Computed values

LDA run on Ge2Si7Sn7 in P2, Bi dopant on a Sn site (site 4 of 5), substituted fraction x = 1/14 finished: density of states N(E) averaged over approximately EF ± 0.4 eV = 0.176 states/eV per atom